DFT results

Al3Se2S (space group P3m1) by HSE06+D3(BJ) => formation energy -0.86 eV/atom
chromia (space group Immm), spins up-up-down by PBEsol+U => net magnetic moment 0.40 μB/atom
carbon dioxide (space group P4_2/mnm), at 1 GPa by rVV10 => lowest optical phonon at the zone centre (negative if imaginary) 116.2 cm⁻¹
C10H5Cl2NO2 (space group P-1), at 3 GPa by r2SCAN-L (remark: doubtful) => mean electron effective mass 5.75 m_e